Computed values

Q: What does GGA-PBEsol give for hexagonal Nb2CO (space group No. 187)?
A: The mean density of states in a window of roughly ±0.2 eV centred on EF is 0.128 states/eV per atom.

Q: What does rev-vdW-DF2 give for a sheet of PtSeTe (space group P3m1) (3 layers)?
A: The mean density of states in a window of roughly ±0.2 eV centred on EF is 0.302 states/eV per atom.

Task: estimate the GGA-PBE result for hexagonal ordered Hf0.5Zr0.5N (space group No. 187).
Answer: mean density of states in a window of roughly ±0.2 eV centred on EF 0.281 states/eV per atom, GH 157.2 GPa, aggregate Young's modulus Y (VRH) 391.2 GPa, elastic stiffness c11 500.1 GPa, elastic stiffness c12 141.4 GPa and elastic stiffness c13 120.8 GPa

Task: estimate the DFT-LDA result for the (110) surface of CsCl-type RuSi (space group Pm-3m) (8.3 Å film) (remark: doubtful).
Answer: mean density of states in a window of roughly ±0.2 eV centred on EF 0.501 states/eV per atom

Q: What does r²SCAN+rVV10 give for a 2D sheet of orthorhombic titanium oxybromide (space group No. 59) (2-layer-thick film)?
A: The mean density of states in a window of roughly ±0.2 eV centred on EF is 0.554 states/eV per atom.

Task: estimate the AM05 result for orthorhombic TaMo2 (space group No. 69).
Answer: mean density of states in a window of roughly ±0.2 eV centred on EF 0.527 states/eV per atom and ⟨vF⟩ 7.347 10⁵ m/s

Q: What does vdW-DF-C09 give for monoclinic nickel monoaluminide(1 0 0) surface (space group No. 12) (slab thickness = 5.3 Å)?
A: The mean density of states in a window of roughly ±0.2 eV centred on EF is 0.705 states/eV per atom.

Q: What does GGA-PBE give for orthorhombic ordered W0.5Mo0.5(0 1 0) surface (space group No. 65) (slab thickness = 11.1 Å)?
A: The mean density of states in a window of roughly ±0.2 eV centred on EF is 0.733 states/eV per atom.